Calculated properties

HSE06 predicts that Co2PdNi (I-4m2) (remark: doubtful: it includes the strain energy of another functional's geometry) has an E_f of -0.14 eV per atom. PBEsol predicts that Y2Rh3Si (P6_3/mmc) has an E_f of -0.96 eV per atom.